r2SCAN-D4//ωB97X-D3(BJ) gives gaseous Ta(NtBu)(NMe2) (name: (tert-butylimido)(dimethylamido)tantalum) (remark: not checked against measurements) a vertical ionization energy of 5.89 eV, an adiabatic ionization energy of 5.80 eV, a vertical electron affinity of 0.43 eV, an adiabatic electron affinity of 0.57 eV and an anion vertical detachment energy of 1.01 eV. scalar-relativistic PBE0 predicts that an isolated pair of neutral Sn and La atoms (lowest electronic state found, relative to the separate atoms) (remark: not checked against measurements) has an interaction energy (0.8 Å apart) of 758.3 eV, an interaction energy (0.9 Å apart) of 480.0 eV, an interaction energy (1 Å apart) of 307.7 eV, an interaction energy (1.1 Å apart) of 202.7 eV, an interaction energy (1.2 Å apart) of 137.3 eV and an interaction energy (1.3 Å apart) of 94.90 eV. r2SCAN-D4//ωB97X-D3(BJ) predicts that gaseous SiHFClBr (name: bromochlorofluorosilane) has an adiabatic ionization energy of 10.77 eV. r2SCAN on HSE06 geometries gives a complex of an O vacancy defect and H at an interstitial site in hexagonal lanthanum oxide (space group P-3m1) (charge -2, spin 3/2, on the O site with 4 La at a mean 2.39 Å, about C3v symmetry, nucleus: La with 1 H at 2.33 Å and 6 O at 2.37 to 2.90 Å, 3.78 Å from the atom with the most spin, mean of 3 alike) (remark: the ground state is unsure) a net spin on the atom (in its Voronoi cell) of 0.320 electrons. HSE06 on r2SCAN+rVV10 geometries predicts that antipolar o-ZrO2 (Pbca) with Ge substituted at 6.25% of the cation sites (polar-phase (001) in-plane lattice, ε∥ = -3%, this phase in its lowest-energy epitaxial orientation, single quasirandom Zr30Ge2O64 supercell) (remark: not checked against measurements) has a calculated band gap (counting any defect levels) of 4.9 eV. DFT-HSE06 gives vacant O site near the boundary between non-crystalline Al2O3 and non-crystalline InGaZn4O7 (0.7 Å deep in the a-Al2O3 layer measured from interface 1, bonded to 2 Al and 1 Zn) (remark: one site in one model; this method missed its lab check) an isotropic Zn-67 hyperfine coupling of the atom with the most spin (charge state +1) of 460.0 MHz. optB88-vdW//rev-vdW-DF2 gives AlH(CH3)2Cl* dissociation into AlH(CH3)Cl* and CH3* on the Al/Ir-terminated IrAl(110) surface (remark: this method puts whole depositions too far uphill; a bond is so stretched that an adsorbate may be little more than its pieces) a reaction energy (each species adsorbed separately) of -0.38 eV. rev-vdW-DF2 gives CH2CH(ads) → CH2(ads) + CH(ads) on Al3Ta(110) with Al termination (remark: this method missed its lab check) an activation barrier from the adsorbed reactant of 1.21 eV. DFT-PBEsol gives a rutile TiO2 supercell (16 formula units) containing 1 oxygen vacancy and 2 Al substituting for Ti (lowest-energy configuration found, (001) film under +2% biaxial strain, space group Cm) (remark: not checked against measurements; the rutile cell can't hold a distortion that may lower it) a strain energy relative to the stress-free cell of 22.5 meV per formula unit and a mean in-plane stress (positive if tensile) of 5.6 GPa. DFT-r2SCAN gives Σ3 (112)[1-10] symmetric tilt grain boundary of CsCl-structured RuAl with substitutional Cl on Ru sites (solute coverage 4.59 atoms/nm²) a shortest Cl-Al distance of 2.46 Å, a shortest Cl-Ru distance of 2.48 Å, a Bader charge of the Cl solute of -0.90 e and an expansion normal to the boundary, relative to the clean one of 0.15 Å. rev-vdW-DF2 gives the reaction Co(C2H4)Cl* → CoCl* + C2H4* on Co(0001) (remark: this method puts whole depositions too far uphill) a reaction energy (each species adsorbed separately) of 0.28 eV. r2SCAN+rVV10 predicts that the short-circuited Pt/PbTiO3/Pt heterostructure (tetragonal P4mm film, all layers (001)-oriented) (16 cation planes thick, ending in TiO2 below and PbO above, fcc Pt strained to fit the film, abrupt single-domain model) (remark: not checked against measurements; a band edge is near the Fermi level in r2SCAN+rVV10, so carriers may spill into the film; such voltages were far off in lab checks, mostly with the wrong sign) has a built-in voltage (top electron barrier minus bottom, at zero displacement field) of 0.60 V. HSE06 on r2SCAN geometries gives an O atom (neighbours In at 2.06 Å (which has 5 O), In at 2.09 Å (5 O), In at 2.13 Å (6 O); 2.43 Å from the defect) at an O vacancy (charge +1; the missing O was bonded to 4 In; nearest metals In at 1.9 Å, In at 2.2 Å, In at 2.3 Å, In at 2.6 Å and In at 3.6 Å) in amorphous In2O3 (remark: a learned potential made the glass; it may ionize in a larger cell; this form is never the stable one in HSE06) a net s spin on the atom (in its PAW sphere) of 0.005 electrons and a net p spin on the atom (in its PAW sphere) of 0.025 electrons. DFT-r2SCAN predicts that a complex of a substitutional W impurity at the In site and F at an interstitial site in monoclinic IGZO (space group P2/m) (ordered Ga/Zn rows, defect charge +2, site: In, nearest neighbors: 6 × O at 2.17–2.23 Å) (remark: such values missed their lab check) has an initial-state O 1s binding-energy shift from the perfect crystal (mean over 2 atoms 3.4 Å from the defect's centre) of 0.41 eV, an initial-state O 1s binding-energy shift from the perfect crystal (one atom 3.8 Å from the defect's centre, the 3rd highest in value of 3 sorts there) of 0.22 eV, an initial-state O 1s binding-energy shift from the perfect crystal (one atom 3.8 Å from the defect's centre, the 2nd highest in value of 3 sorts there) of 0.33 eV and an initial-state O 1s binding-energy shift from the perfect crystal (one atom 3.8 Å from the defect's centre, the highest in value of 3 sorts there) of 1.31 eV. r2SCAN+rVV10 gives the reaction Si-N + NH3 → Si-NH2 + H-N of one molecule with one Si-N bond in amorphous hydrogenated silicon carbonitride (a-SiCN:H) containing 39 at.% hydrogen (Si36N22C28H54 model) (one typical site, r(Si–N) = 1.77 Å, CN of attacked Si = 1 N + 3 C, CN of leaving N = 3 Si, θ(Si–N–Si) = 113°, 119° from the reacting bond) (remark: this method missed its lab check on reaction energies; the glass is a bond-switching model) a free energy of reaction (each gas at 1 bar, 25 °C) of 1.68 eV, a free energy of reaction (each gas at 1 bar, 400 °C) of 2.28 eV and a free energy of reaction (each gas at 1 bar, 900 °C) of 3.03 eV. DFT-HSE06 gives C at an interstitial site in monoclinic zirconia (space group P2_1/c) (charge +3, spin 1/2, about C1 symmetry, nucleus: C with 3 O at 1.35 to 1.39 Å and 3 Zr at 2.65 to 2.76 Å, part of the defect and with the most spin) (remark: this charge is never the stable one) an isotropic ¹³C hyperfine coupling a of 439 MHz, an axial ¹³C hyperfine coupling b (A∥ = a + 2b) of 61.8 MHz, a net spin on the atom (in its Voronoi cell) of 0.590 electrons, a net s spin on the atom (in its PAW sphere) of 0.067 electrons and a net p spin on the atom (in its PAW sphere) of 0.303 electrons. B3LYP-D4/C-PCM with no outer waters predicts that [Ga(C4H5O6)(H2O)5]²⁺(aq) (octahedral, singlet, ligand bound by 1 carboxyl O, protonated at alcohol O ×2 and carboxyl O; ligand, in any protonation state: L-tartrate) has a bond length from Ga to the ligand's carboxyl O of 1.935 Å, a shortest bond length from Ga to water of 1.997 Å and a longest bond length from Ga to water of 2.017 Å. DFT-PBEsol predicts that La-doped wurtzite Al0.75Sc0.25N with La on 8.33% of cation sites (no applied stress, one SQS realization with cell contents Al32Sc12La4N48, uniformly poled (one domain)) (remark: the same calculation in r2SCAN+rVV10 missed its lab check) has a piezoelectric constant d33 of 20.1 pm/V, a piezoelectric constant d31 of -7.7 pm/V, a piezoelectric constant d15 of -5.8 pm/V and a piezoelectric constant d33,f of a clamped film (along c) of 11.58 pm/V. HSE06 on r2SCAN geometries predicts that a Ga atom (neighbours O at 1.83, 1.83, 1.84, 1.96 and 2.25 Å; nearest metal In at 2.95 Å; 3.95 Å from the defect) at interstitial H (charge 0; as H on metal; nearest metals In at 1.9 Å, Ga at 2.3 Å, In at 2.5 Å, Ga at 2.9 Å and In at 3.1 Å) in amorphous indium-gallium oxide (1:1 In:Ga) (remark: a learned potential made the glass; the structure isn't a minimum in HSE06; this method's Ga and In couplings were 30 to 70% too small in two measured radicals; the isotropic part lacks core polarization; this form is never the stable one in HSE06) has an isotropic ⁶⁹Ga hyperfine coupling of -29.9 MHz, a principal ⁶⁹Ga hyperfine value (smallest in size) of -25.1 MHz, a principal ⁶⁹Ga hyperfine value (middle in size) of -32.0 MHz and a principal ⁶⁹Ga hyperfine value (largest in size) of -32.8 MHz. ωB97M-V//ωB97X-D3(BJ) predicts that the gas-phase ion-pair formation e⁻ + SiMe2(CF3) → SiMe2⁺ + CF3⁻ + e⁻ (remark: not checked against measurements) has a thermochemical threshold energy at 0 K of 8.55 eV. r2SCAN+rVV10 predicts that single Mn atom on free-standing monolayer 1H-WS2 with one S of the top layer substituted by O (binding site reached from above, in-plane periodic sheet, 81 atoms per cell excluding the adatom) has a highest filled level relative to the vacuum (on the atom's side) of -4.07 eV and a lowest empty level relative to the vacuum (on the atom's side) of -3.93 eV. ωB97M-V//ωB97X-D3(BJ) gives the gas-phase ion-pair formation e⁻ + BaMe2 → BaMe⁺ + CH3⁻ + e⁻ (remark: not checked against measurements) a thermochemical threshold energy at 0 K of 6.64 eV. a collision-limit estimate on PBE0-D3(BJ) gives the gas-phase reaction SiCl2(NCMe) → SiCl2 + MeCN (NCMe: acetonitrile) (remark: not checked against measurements) a log10 of an upper bound on the high-pressure rate constant in s⁻¹ (200 °C) of 11.6 and a log10 of an upper bound on the high-pressure rate constant in s⁻¹ (300 °C) of 12.6. r2SCAN with semicore states gives an O atom (bonded to 2 In and 1 Zn at 1.96 to 2.21 Å) in non-crystalline In–Ga–Zn oxide with [In]:[Ga]:[Zn] = 2:1:3 (pristine, quenched model 1) (remark: such values missed their lab check; a learned potential made the glass) a quadrupole coupling C_Q of ¹⁷O of 4.96 MHz.